Within r²SCAN, a Ga atom (bonded to 5 O; 3.32 Å from the defect) at an O vacancy (charge +2; the missing O was bonded to 4 In; nearest metals In at 2.3 Å, In at 2.4 Å, In at 2.4 Å, Zn at 2.8 Å and In at 3.3 Å) in amorphous In-Ga-Zn-O (In:Ga:Zn = 1:1:2) (remark: not checked against measurements; a learned potential made the glass; includes a lasting rearrangement of the glass; without the cell's charged background, about 0.2 eV higher per unit of positive charge; with the core hole its sign may differ) is found to have an initial-state Ga 1s binding-energy shift (relative to its element's mean in the defect-free film) of 0.35 eV and an initial-state Ga 1s binding-energy shift (relative to the same atom without the defect) of 0.20 eV.

An O atom (bonded to 2 In and 2 Zn; to 3 In and 1 Zn without the defect; 3.40 Å from the defect) at an O vacancy (charge +2; the missing O was bonded to 2 In and 2 Zn; nearest metals Zn at 2.1 Å, Zn at 2.5 Å, In at 2.5 Å, Zn at 2.9 Å and In at 2.9 Å) in a-In-Zn-O (cation ratio In:Zn = 1:3) was studied in LAK on r2SCAN geometries (remark: such values missed their lab check; a learned potential made the glass; includes a lasting rearrangement of the glass), where its quadrupole coupling C_Q of ¹⁷O equals 2.35 MHz.

the reaction AlH3(N(CH3)3)* → AlH2(N(CH3)3)* + H* on Al-terminated θ-CuAl2(001) precovered with 1.1 hfac per nm² (1.83 nm² cell, hfac: hexafluoroacetylacetonate) was studied in RPBE//rev-vdW-DF2 (remark: the clean surface's cell may differ in width), where its energy of the transition state less that on the clean surface, both relative to the gas equals -0.22 eV.

Within r²SCAN, an O atom (bonded to 2 Ga and 1 Zn; 2.89 Å from the defect) at an O vacancy holding two H (charge 0; as two H on metals; the missing O was bonded to 2 Ga and 1 Zn; nearest metals Ga at 1.7 Å, Zn at 1.8 Å, Ga at 2.1 Å, Ga at 3.0 Å and Ga at 3.3 Å) in a-Ga-Zn-O (cation ratio Ga:Zn = 2:1) (remark: such values missed their lab check; a learned potential made the glass) is found to have a quadrupole coupling C_Q of ¹⁷O of 4.82 MHz and a field-gradient asymmetry η of 0.11.

a free-standing (100) slab of polar orthorhombic (Pca21) HfO2 with 6 cation layers (polar axis ∥ c, uncapped, 1×2 cell, Hf-site Lu doping in the surface cation plane, 2 Lu and 1 O vacancy per 51 Å²) was studied in one-shot HSE06 on r2SCAN+rVV10 orbitals and geometries (remark: not checked against measurements; the doped film is only metastable), where its solution energy (taking up bixbyite Lu2O3 and giving off monoclinic HfO2) equals 0.229 eV per Lu.

the reaction Al(CH3)3* → Al(CH3)2* + CH3* on Al/Ni-terminated NiAl(110) precovered with 1.2 dmap per nm² (1.64 nm² cell, dmap: 1-dimethylamino-2-propoxide) was studied in optB88-vdW//rev-vdW-DF2 (remark: the same calculation in rev-vdW-DF2 missed its lab check on clean surfaces' barriers; counts from the reactant's rearranged layer; the top may be too high, as its layer is in a higher form than the reactant's; the search may have missed a lower arrangement of the layer), where its energy of the transition state relative to the gas-phase reactant equals -0.57 eV.

gaseous Ir(OH)3F3 was studied in PW6B95-D3(BJ)//ωB97X-D3(BJ) (remark: strong spin-orbit coupling is left out), where its energy of the doublet relative to the quartet equals 31.9 kJ/mol.

Within r2SCAN+rVV10, a Cl atom (bonded to Si and Co of the surface; one of 2 alike) of reacted SnCl4 (split into Cl2Sn (on Co and Si) and 2 × Cl (on Co and Si)) on clean Si-Co-Si trilayer-terminated CoSi2(111) (surface concentration Γ = 0.91 nm⁻²) (remark: other products may be lower) is found to have a bond length Cl-Si (to the surface) of 2.21 Å, a bond length Cl-Co (to the surface) of 2.41 Å and a height above the adsorbate-free surface's top heavy atom of 1.7 Å.

Within G0W0@ωB97X-D3(BJ)//ωB97X-D3(BJ), gaseous Mo(NtBu)(NMe2) (name: (tert-butylimido)(dimethylamido)molybdenum) (remark: not checked against measurements) is found to have a binding energy of occupied level 7 (counted from the highest, with levels of like energy grouped) of 9.2 eV, a binding energy of occupied level 8 (counted from the highest, with levels of like energy grouped) of 9.5 eV, a binding energy of occupied level 9 (counted from the highest, with levels of like energy grouped) of 9.9 eV, a binding energy of occupied level 10 (counted from the highest, with levels of like energy grouped) of 11.1 eV, a binding energy of occupied level 11 (counted from the highest, with levels of like energy grouped) of 11.3 eV and a binding energy of occupied level 12 (counted from the highest, with levels of like energy grouped) of 12.0 eV.

Within RPBE on r2SCAN geometries, Nb at an W site in a-W36Si14N50 (avg. over sites) (remark: not checked against measurements; a learned potential made the glass) is found to have a substitution energy (against bulk Nb and bulk W) of -1.23 eV.

Within rev-vdW-DF2, N2H4(ads) on C2H5-precovered Ru(10-15) with a C2H5 areal density of 5.9 × 10^14 cm⁻² (1.35 nm² of surface per periodic cell) (remark: the layer has a lower arrangement that the search missed; the search may have missed a lower arrangement of the layer) is found to have a net Bader charge on the adsorbate of 0.07 e, a work function change on adsorption of -0.30 eV and a highest harmonic wavenumber of the adsorbate of 3428 cm-1.

V_O with added H near the a-ZrO2/a-Al2O3 interface (in the amorphous ZrO2, 0.6 Å away from interface 1) was studied in HSE06 (remark: one site in one model; not checked against measurements), where its binding energy (positive if bound) relative to interstitial H 5.8 Å into the amorphous ZrO2 (Fermi level at the CBM of amorphous ZrO2) equals 0.09 eV.

Within B2GP-PLYP-D3(BJ)//ωB97X-D3(BJ), gaseous CuCl(NCMe) (name: (acetonitrile)chlorocopper) (remark: not checked against measurements; the ion may have a lower form) is found to have an adiabatic electron affinity (the anion is rearranged) of 0.36 eV.

Within r2SCAN+rVV10//rev-vdW-DF2, the surface reaction cyclo[CCCHCHCH]* → CHCHCHCC* on a Ni2Al3(10-11) surface terminated by Al (remark: the same calculation in rev-vdW-DF2 missed its lab check) is found to have an activation barrier from the adsorbed reactant of 2.16 eV.

Within PBEsol on HSE06 geometries, Ge on Si's site next to Sn on Si's site in alpha-quartz SiO2 [P3221] (charge -1, spin 1/2, about C1 symmetry, nucleus: O with 1 Si at 1.58 Å and 1 Sn at 1.98 Å, 1.98 Å from the atom with the most spin) (remark: a lower, rearranged state exists) is found to have an isotropic ¹⁷O hyperfine coupling a of -45.9 MHz, an axial ¹⁷O hyperfine coupling b (A∥ = a + 2b) of -3.32 MHz, a quadrupole coupling eQVzz/h of ¹⁷O of -4.90 MHz and a net spin on the atom (in its Voronoi cell) of 0.025 electrons.

ScBrF2 + HF → ScF3 + HBr (gas-phase protonolysis) was studied in ωB97X-D3(BJ), where its Sc-F distance (new bond in the first product) equals 1.85 Å, its Sc-F Mayer bond order (new bond in the first product) equals 0.88, its Hirshfeld charge on the Sc in the first product equals 0.99 e, its H-Br distance (new bond in the second product) equals 1.42 Å and its H-Br Mayer bond order (new bond in the second product) equals 0.99.